elementary step CH4* + * → CH3* + H* on NiAl(100) with Al termination by RPBE//rev-vdW-DF2 → activation barrier from the adsorbed reactant 1.18 eV, energy of the transition state relative to the gas-phase reactant 1.22 eV
monoclinic HfO2, defect pair of the hydrogen interstitial and a substitutional indium impurity at the hafnium site, charge +1, spin 1/2, about C1 symmetry, nucleus: O with 2 Hf at 2.06 to 2.09 Å and 1 In at 2.07 Å, 2.72 Å from the atom with the most spin by HSE06 → isotropic ¹⁷O hyperfine coupling a -6.73 MHz, axial ¹⁷O hyperfine coupling b (A∥ = a + 2b) -5.59 MHz, quadrupole coupling eQVzz/h of ¹⁷O -2.88 MHz, field-gradient asymmetry η 0.67, net spin on the atom (in its Voronoi cell) 0.031 electrons, net s spin on the atom (in its PAW sphere) 0.001 electrons
monoclinic ZnGaInO4 [P2/m, no. 10], defect pair of the hydrogen interstitial and the indium vacancy, cation-ordered structure, In site coordinated by 6 O, average distance 2.19 Å, total magnetic moment 1 μB for q = +1 and 0 μB for q = 0 by r2SCAN (remark: one charge is never the lowest (negative U); the spin is unsure; from an extrapolated curve; such barriers missed their lab check, and real ones can be far lower) → Marcus capture barrier (electron capture at charge +1) 0.00 eV, classical capture barrier from the configuration-coordinate curves (hole capture at charge 0) 0.11 eV, Marcus capture barrier (hole capture at charge 0) 0.12 eV
gaseous InO(OH), name: hydroxooxoindium by binary-encounter-Bethe (BEB) theory on G0W0 levels//ωB97X-D3(BJ) (remark: not checked against measurements) → total electron-impact ionization cross section at 70 eV 8.21 Å², total electron-impact ionization cross section at 100 eV 8.33 Å², total electron-impact ionization cross section at 200 eV 7.18 Å², total electron-impact ionization cross section at 500 eV 4.56 Å², total electron-impact ionization cross section at 1000 eV 2.87 Å²
initially clean Si(100)-p(2×2) buckled-dimer surface with F at a coverage of 13.5 × 10¹⁴ cm⁻², one impact of a neutral 15 eV Ar atom, incident along the normal, aimed at a point 0.1 Å from the highest atom, which is F, on a line that passes 0.10 Å from F 1.0 Å above the top and 1.01 Å from Si 0.2 Å below the top, slab at 0 K, at the moment of the greatest force on the projectile by RPBE on r²SCAN geometries (remark: not checked against measurements; one trajectory, not a mean) → potential energy (relative to the slab at rest and the projectile far away) 6.20 eV
interstitial O near the a-Al2O3/a-SiO2 interface, charge-dependent bonding (+1: 1 Al + 1 O, -2: 3 Al), 2.0 Å within a-Al2O3 from interface 1 by r2SCAN (remark: one site in one model; the glass itself may hold the carrier; includes a wider rearrangement of the stack; not converged with the cell's size; its depth differs with its charge; the same calculation in HSE06 missed its lab check) → transition level above valence band of amorphous Al2O3 (0/-2) 0.64 eV
a free-standing (-111) film of 6 cation layers cut from monoclinic (P21/c) Hf0.5Zr0.5O2, Hf and Zr in alternate planes, with 2 H2O taken up on each face, doped with 2 N for O and 1 O vacancy per 44 Å² cell, dopants in the second cation layer at the face with the higher vacuum level before doping by r²SCAN on r²SCAN+rVV10 geometries (remark: not checked against measurements) → solution energy (taking up NH3 and giving off H2O) 3.193 eV per N
(Sr, Ta) co-doped monoclinic HfO2 (P21/c) with 6.25% Sr and 12.5% Ta on the cation sites, cell and ions relaxed to zero stress, single Hf26Ta4Sr2O64 SQS cell by HSE06 → mean static permittivity (at fixed strain) 18.8, lowest principal static permittivity (at fixed strain) 15.1, middle principal static permittivity (at fixed strain) 20.0, highest principal static permittivity (at fixed strain) 21.3
gaseous Ti(OH)F3 by ωB97X-D3(BJ) → dipole moment 2.52 D
WC [P-6m2], WC-type structure, in compression along [10-10], other stresses relaxed by r2SCAN (remark: past the first instability in r2SCAN) → stiffness of the softest long-wavelength acoustic wave (at 16% compressive strain) -10.1 GPa
Zr(NMe2)4 adsorbed on a free monolayer of WS2, adsorbed without dissociation, 0.72/nm² by HSE06-D3//r²SCAN+rVV10 (remark: not checked against measurements) → adsorption energy (negative if bound) -1.23 eV
adsorbate-free Cu(100), reaction N2H4 → NHNH2* + H* (dissociative adsorption), in-plane supercell area 1.01 nm² by rev-vdW-DF2//r²SCAN+rVV10 (remark: not checked against measurements) → adsorption energy before reaction (negative if bound) -0.98 eV, reaction energy (from the separated reactants to the product) -0.83 eV
W(110) + 1.2 N/nm² (adsorbed on the bare surface), reaction N(g) → N(surface), 0.85 nm² slab cell by RPBE//r²SCAN+rVV10 (remark: r2SCAN+rVV10 missed its lab check) → mean reaction energy (from zero up to this coverage) -6.60 eV
hydroxylated monoclinic ZrO2(-111) surface (4.5 bridging OH/nm²), F atom (bonded to Cl; accepting an H bond from O) of intact adsorbed ClF3, adsorption density 0.75 nm⁻² by r²SCAN on r²SCAN+rVV10 geometries (remark: at best metastable, as a reacted form is lower; less sure, as electrons probably drifted into a level that the hole pulls down) → Bader charge of F (with the core hole, counting its charge) 0.05 e, adsorbate's gain of Bader electrons with the core hole (which overstates the charge transfer) 0.38
alpha-Al2O3 [R-3c, no. 167], defect pair of the oxygen vacancy and a substitutional yttrium impurity at the aluminum site, charge 0, atom: Y with 9 O at 2.08 to 3.04 Å, part of the defect by HSE06 ΔSCF on r²SCAN geometries (remark: such values missed their lab check, which had only other elements) → core-level Y 3d binding-energy shift (relative to Y on Al's site at charge 0) -0.22 eV
gas-phase reaction Rh(EtCp)(CO)2 + NH2 ⟶ Rh(cyclo[C(CHCH3)CHCHCHCH])(CO)2 + NH3, an abstraction by transition-state theory with Eckart tunneling on PW6B95-D3(BJ)//ωB97X-D3(BJ) (remark: not checked against measurements) → log10 of the rate constant in cm³ molecule⁻¹ s⁻¹ (100 °C, high-pressure limit) -14.5, log10 of the rate constant in cm³ molecule⁻¹ s⁻¹ (200 °C, high-pressure limit) -14.2, log10 of the rate constant in cm³ molecule⁻¹ s⁻¹ (300 °C, high-pressure limit) -13.9, log10 of the rate constant in cm³ molecule⁻¹ s⁻¹ (400 °C, high-pressure limit) -13.7
amorphous 1:4:1 indium-gallium-zinc oxide, Zn atom (bonded to 4 O; 3.39 Å from the defect) at interstitial H (charge -1; as H on metal; nearest metals In at 1.8 Å, Ga at 2.2 Å, Ga at 2.5 Å, Ga at 2.7 Å and In at 2.8 Å) by r2SCAN (remark: not checked against measurements; a learned potential made the glass; usually not the lowest form at this charge; includes a lasting rearrangement of the glass; without the cell's charged background, about 0.2 eV higher per unit of positive charge; with the core hole its sign may differ) → initial-state Zn 1s binding-energy shift (relative to its element's mean in the defect-free film) 0.33 eV, initial-state Zn 1s binding-energy shift (relative to the same atom without the defect) 0.23 eV
[Fe(C2H3O2)(H2O)5]⁺(aq) = [Fe(C2H3O2)(OH)(H2O)4](aq) + H⁺(aq), ligand, in any protonation state: acetate by ωB97M-V/SMD//B3LYP-D4 with no outer waters and a literature proton hydration energy (remark: this method missed its lab check; the method's mean absolute error on like measurements is 4.1 log units) → pKa at 25 °C 8.8, standard Gibbs energy of reaction at 25 °C 50.0 kJ/mol
tetragonal SrTiO3 [I4/mcm], Ir on Ti's site, net spin 3 μB at charge +2 and 2 μB at charge +1 by HSE06 + one-dimensional multiphonon theory (remark: the carrier changes its orbital on the way; depends on the cell's size; may include a distortion of the host itself; from an extrapolated curve; other routes probably dominate; such values missed their lab check badly, and real capture can be far faster) → direct multiphonon capture cross-section at 300 K (electron capture at charge +2) 8.6e-19 cm², direct multiphonon capture cross-section at 150 K (electron capture at charge +2) 5e-19 cm², direct multiphonon capture cross-section at 450 K (electron capture at charge +2) 2.1e-18 cm², direct multiphonon capture coefficient at 300 K (electron capture at charge +2) 9.8e-12 cm³/s, activation energy of the capture cross-section near 300 K (electron capture at charge +2) 0.04 eV
GaN, defect pair of the gallium vacancy and a substitutional sulfur impurity at the nitrogen site, spin magnetic moments of 1 and 0 μB in charge states -1 and -2, respectively by HSE06 + one-dimensional multiphonon theory (remark: from an extrapolated curve; other routes probably dominate; such values missed their lab check badly, and real capture can be far faster) → direct multiphonon capture cross-section at 300 K (hole capture at charge -2) 6.4e-20 cm², direct multiphonon capture cross-section at 150 K (hole capture at charge -2) 2.9e-20 cm², direct multiphonon capture cross-section at 450 K (hole capture at charge -2) 2.7e-19 cm², direct multiphonon capture coefficient at 300 K (hole capture at charge -2) 6.5e-13 cm³/s, activation energy of the capture cross-section near 300 K (hole capture at charge -2) 0.07 eV
beta-Ga2O3 [C2/m, no. 12], defect pair of a substitutional zinc impurity at the gallium site and a substitutional carbon impurity at the oxygen site, charge +3, on the O site with 3 Ga at 1.84 to 1.94 Å and the Ga site with 4 O at 1.84 to 1.87 Å, atom: O with 1 C at 1.29 Å and 1 Ga at 2.12 Å, 1.3 Å from the defect by r²SCAN ΔSCF (remark: such values missed their lab check) → core-level O 1s binding-energy shift (relative to the same site in the perfect crystal) 2.73 eV, core-level O 1s binding-energy shift (relative to the mean over O's sites in the perfect crystal) 2.83 eV, initial-state part of the O 1s shift (relative to the same site in the perfect crystal) 2.25 eV, final-state (screening) part of the O 1s shift (relative to the same site in the perfect crystal) 0.48 eV
gas-phase dissociative ionization e⁻ + PtF(acac) → Pt(acac) + F⁺ + 2 e⁻, acac: acetylacetonato by PBE0-D3(BJ)//ωB97X-D3(BJ) (remark: not checked against measurements) → thermochemical threshold energy at 0 K 21.84 eV
amorphous 1:2:1 indium-gallium-zinc oxide, O atom (bonded to 1 In and 2 Ga; 3.15 Å from the defect) at an O vacancy holding one H (charge +1; as H on metal; the missing O was bonded to 1 In, 1 Ga and 1 Zn; nearest metals Zn at 2.0 Å, Ga at 2.0 Å, In at 2.9 Å, Ga at 3.1 Å and Ga at 3.2 Å) by r2SCAN (remark: not checked against measurements; a learned potential made the glass; without the cell's charged background, about 0.2 eV higher per unit of positive charge; with the core hole its sign may differ) → initial-state O 1s binding-energy shift (relative to its element's mean in the defect-free film) 0.78 eV, initial-state O 1s binding-energy shift (relative to the same atom without the defect) 0.17 eV
Ir [Fm-3m], solute Mo on the (111) surface, unreconstructed, with the B step (close-packed, with a triangular microfacet), on the vicinal (332) surface with terraces 12.5 Å wide, one Mo per 8.1 Å of step, with Mo attached to the step as an adatom by r²SCAN+rVV10 on rescaled PBEsol geometries → magnetic moment of Mo 0.0 μB